| formula | space group | system | method | remark | result |
|---|---|---|---|---|---|
| β-NaFeO2-type ZnGeN2 | - | Au_{Zn} center, 1 in every 8 substituted | DFT-r2SCAN | - | total spin magnetic moment of the cell 1 μB; maximum site-projected spin moment 0.321 μB |
| eulytite (Bi4Si3O12) | - | Ag_{Si} center, 1 in every 6 substituted | DFT (LDA) | - | total spin magnetic moment of the cell 0.993 μB; maximum site-projected spin moment 0.065 μB |
| gamma-MnP4 | - | Sn_{P} center (site 8 of 8), 1 in every 32 substituted | DFT-r2SCAN | doubtful | total spin magnetic moment of the cell 1 μB; maximum site-projected spin moment 1.506 μB |
| cubic NbCoSi | F-43m | Fe_{Co} center, 1 in every 16 substituted | EV93 | doubtful | total spin magnetic moment of the cell 0.058 μB; maximum site-projected spin moment 0.057 μB |
| hexagonal LiO | P63/mmc | Be substituting for Li (site 2 of 2), 1 in 16 | r2SCAN+D4 | - | total spin magnetic moment of the cell 1 μB; maximum site-projected spin moment 0.406 μB |
| tetragonal BeZnS2 | I-42d | Ga_{Zn} center, 1 in every 8 substituted | LAK | doubtful | total spin magnetic moment of the cell 0.111 μB; maximum site-projected spin moment 0.041 μB |
| Na6Np2O7N | P1 | far pair | PBEsol+SOC | doubtful: the moment doesn't fit the electron count, so bands are partly filled on this k-mesh | total spin magnetic moment of the cell 4.575 μB; maximum site-projected spin moment 1.548 μB; magnitude of the largest atomic orbital magnetic moment 1.443 μB |
| monoclinic NaSrBO3 | P2_1/c | Va_{Sr}^{0} center, 48-atom supercell | DFT-PBEsol | - | total spin magnetic moment of the cell 1.996 μB; maximum site-projected spin moment 0.125 μB |